PBEsol, from the optical spectrum gives SrZrSe2 (P4/mmm, No. 123) (wavelength: 633, thickness: 10) a plasma energy of the free electrons of 5.17 eV. r²SCAN, from the optical spectrum predicts that LuSeS (P4/nmm, No. 129) has a plasma energy of the free electrons of 6.04 eV.